Calculated properties

[DFT (r2SCAN)] ZrBeSi (P-6m2): volume = 14.6 Å³ per atom
[DFT (r2SCAN)] Th2Si(P2O7)3 (#165): volume = 15.3 Å³ per atom
[hybrid DFT (HSE06)] Si(OH)2F2 (#14): computed least direct gap = 8.63 eV
[r2SCAN, of the electrons alone, at long wavelengths] potassium metatitanate (K2TiO3) (#33): birefringence = 0.009, refractive index = 1.674
[PBEsol, Reuss's bound at 300 K] La(CN2)F (Cmcm): Reuss bulk modulus at 300 K by PBEsol = 86 GPa
[DFT (r2SCAN)] HgZnCr2O8 (#12): computed least direct gap = 2.08 eV
[r2SCAN, of the electrons alone, at long wavelengths] rhombohedral cesium germanium trichloride: refractive index = 1.879, birefringence = 0.048
[r2SCAN+rVV10] KMn2AuAs2 (I4mm): formation energy = -0.49 eV per atom